Simulation summary

r2SCAN run on Fe2Co5Si (Pbam) finished: DOS at the Fermi level = 0.53 per eV per atom
r2SCAN run on Ni2SeS (Cmm2) finished: DOS at the Fermi level = 1.01 per eV per atom
r2SCAN run on Pd6AgAu3 (P2_1/m) finished: DOS at the Fermi level = 0.82 per eV per atom
r²SCAN+rVV10 run on Ba5SrSb4 (C2/m) finished: DOS at the Fermi level = 0.044 per eV per atom
r2SCAN run on Ti6O (P-31m) finished: DOS at the Fermi level = 0.62 per eV per atom
r2SCAN run on La4CNF2 (P2/m) finished: DOS at the Fermi level = 0.38 per eV per atom
r2SCAN run on BaNi3Au2 (P6/mmm) finished: DOS at the Fermi level = 0.70 per eV per atom
r²SCAN+rVV10 run on Sr2Rh2Br (P6_3/mmc) finished: DOS at the Fermi level = 0.49 per eV per atom